Calculated properties

compound, symmetry, system, theory, result
Ag6TeO8, R-3, -, DFT-PBEsol, a 8.755 Å; unit-cell edge length c 9.133 Å
LaSnSe, I4/mmm, "neutral Sn(Se), 30-atom simulation cell", MVS, N(E) within ~0.4 eV of EF 0.271 states/eV per atom